First-principles data

formula & symmetry & system & functional & computed band gap [eV] \\
\hline
HfSe6Zr2 & #148 & sheet, 3 monolayers & HSE06@PBE & 1.3 \\